r2SCAN meta-GGA run on tetragonal Lu₃Ru₂Pd in No. 123 finished: Vzz(Ru) = 2.22 ×10²¹ V/m², ruthenium electric field gradient (EFG) asymmetry parameter = 0.00, Ru quadrupolar coupling magnitude = 24.7 MHz, highest-frequency Ru NQR line = 7.42 MHz, Vzz(Pd) = -6.32 ×10²¹ V/m², palladium electric field gradient (EFG) asymmetry parameter = 0.00
r²SCAN+rVV10 run on triclinic C₆H₁₈FeHgN₄Sb₂Se₅ in No. 2 finished: Vzz(Fe) = 19.2 ×10²¹ V/m², iron electric field gradient (EFG) asymmetry parameter = 0.31
r²SCAN+U+rVV10 run on monoclinic PbMnCl₅ in No. 15 finished: Vzz(Pb) = 22.9 ×10²¹ V/m², lead electric field gradient (EFG) asymmetry parameter = 0.91, Vzz(Mn) = -0.90 ×10²¹ V/m², manganese electric field gradient (EFG) asymmetry parameter = 0.66, Mn quadrupolar coupling magnitude = 7.17 MHz, highest-frequency Mn NQR line = 2.01 MHz
r2SCAN meta-GGA run on orthorhombic PdPtCuAl in No. 47 finished: Vzz(Pd) = -8.41 ×10²¹ V/m², palladium electric field gradient (EFG) asymmetry parameter = 0.57, Pd quadrupolar coupling magnitude = 134 MHz, highest-frequency Pd NQR line = 38.1 MHz, Vzz(Cu) = -3.11 ×10²¹ V/m², copper electric field gradient (EFG) asymmetry parameter = 0.24
r2SCAN meta-GGA run on tetragonal ZrIr₂ in No. 141 finished: Vzz(Zr) = -2.28 ×10²¹ V/m², zirconium electric field gradient (EFG) asymmetry parameter = 0.05, Zr quadrupolar coupling magnitude = 9.69 MHz, highest-frequency Zr NQR line = 2.90 MHz
r2SCAN meta-GGA run on orthorhombic YPd₆Cu₅ in No. 65 finished: Vzz(Y) = 0.66 ×10²¹ V/m², yttrium electric field gradient (EFG) asymmetry parameter = 0.31
r²SCAN+rVV10 run on tetragonal Tl₅LaBr₈ in No. 82 finished: Vzz(La) = 0.65 ×10²¹ V/m², lanthanum electric field gradient (EFG) asymmetry parameter = 0.00, La quadrupolar coupling magnitude = 3.24 MHz, highest-frequency La NQR line = 0.695 MHz
r²SCAN+rVV10 run on La6P2Se3S in C2/m finished: Vzz(P) = 0.33 ×10²¹ V/m², phosphorus electric field gradient (EFG) asymmetry parameter = 0.55, Vzz(S) = -0.45 ×10²¹ V/m², sulfur electric field gradient (EFG) asymmetry parameter = 0.38, S quadrupolar coupling magnitude = 0.754 MHz, highest-frequency S NQR line = 0.386 MHz